First-principles data

According to PBE, Mg6Al3BS12 (Pm) has a Mg3B2S6–Mg3Al2S6 mixing energy (Pnnm endmembers as reference) of 3.183 meV per atom.